Calculated properties

We ran GGA-PBEsol on K2CdGeSe3S in P2 (remark: doubtful) and found that its hole mass (harmonic mean over directions) is 0.907 m_e.
We ran M06-SX on LiTiRhSn in F-43m (remark: doubtful) and found that its hole mass (harmonic mean over directions) is 0.794 m_e.
When C26H10F2N4S2 in P-1 (at a pressure of 2 GPa) is calculated with LAK (remark: doubtful), the hole mass (harmonic mean over directions) is 1.478 m_e.
We ran AM05 on Ag3CuS2 in I41/a (+1.6% biaxial strain in the (001) plane) (remark: doubtful) and found that its hole mass (harmonic mean over directions) is 0.651 m_e.